First-principles data

CoSrSeO$_{6}$ (P312, no. 149)
functional: MACE-MPA-0 (machine-learned potential)
lowest zone-center optical phonon frequency (negative if imaginary): 110.4 cm^-1